Computed values

crystal; symmetry; case; method; result
tetragonal CuFeAg2As2O8; P-4, No. 81; -; r2SCAN meta-GGA; bulk modulus 61 GPa
HfNb2Si2C5; R3m; -; r2SCAN meta-GGA; density of states N(E) averaged over approximately E_F ± 0.2 eV 0.345 states/eV per atom
SnSi4O9; C2; -; MACE-MPA-0 (machine-learned potential); bulk modulus 110 GPa
hexagonal Pd2AgCu2In intermetallic; P-6m2, No. 187; at 16 GPa; LDA+SOC; calculated bandgap energy 0.00 eV